| crystal | symmetry | functional | mean electron effective mass [m_e] |
|---|---|---|---|
| C20H6F8N6O6 | P-1 | r2SCAN+rVV10 | 7.10 |
| K6TeO6 | R-3, No. 148 | r2SCAN | 0.49 |